## chalcopyrite BeSnAs$_{2}$, wavelength: 589
HSE06 with independent particles results
ion-clamped IPA dielectric constant computed on HSE06 bands: 10.26